| compound | space group | functional | effective mass of electrons [m₀] |
|---|---|---|---|
| CsCeNb2O7 | P4/mmm | r²SCAN+U | 0.57 |
| Sn2GeSe3 | P3m1, trigonal | r²SCAN+rVV10 | 0.16 |
| ordered ZnTe0.5Se0.5 | P-4m2, tetragonal | r²SCAN+rVV10 | 0.14 |
| C10H18AgN3O6 | P-1 | r²SCAN+rVV10 | 41.00 |
| Rb2TeS4 | C2/m, monoclinic | r²SCAN+rVV10 | 1.10 |
| Rb2MnHf2Se6 | C2/m | r²SCAN+rVV10 | 0.84 |
| Cs2CuPdO4 | Amm2 | r²SCAN | 24.00 |
| Tl2PbHgBr4 | C2/m, monoclinic | r²SCAN+rVV10 | 0.34 |
| ZrW4O12 | I4/mmm, tetragonal | r²SCAN+U | 0.49 |
| C16H14N4O5 | P-1, triclinic | r²SCAN+rVV10 | 3.70 |
| TlPbGaS3 | Cmcm, orthorhombic | r²SCAN+rVV10 | 0.41 |
| Sr2InTaO6 | P21/c | r²SCAN | 0.80 |
| MgInGaF6 | P312, trigonal | r²SCAN | 0.80 |
| RhBr2Cl | Fddd, orthorhombic | r²SCAN+rVV10 | 3.00 |
| Na4Sn3S8 | C2/c, monoclinic | r²SCAN | 0.39 |
| K2Na4BiSb | P-6m2, hexagonal | r²SCAN+rVV10 | 0.09 |
| PdRe2O8 | P-3, trigonal | r²SCAN+rVV10 | 9.20 |
| Li4Dy3YS8 | R-3m, rhombohedral | r²SCAN | 0.49 |
| NaMgIrO4 | Imma | r²SCAN | 11.00 |
| C4H2CuN2O2 | C2/c, monoclinic | r²SCAN+rVV10 | 20.00 |
| SrCd2As2 | P-3m1, trigonal | r²SCAN+rVV10 | 0.09 |
| CsScMo2O8 | P-3m1, trigonal | r²SCAN | 1.40 |
| Pm2MgTiO6 | P21/c, monoclinic | r²SCAN | 3.10 |
| Rb2Tl2HgBr6 | C2/m, monoclinic | r²SCAN+rVV10 | 1.40 |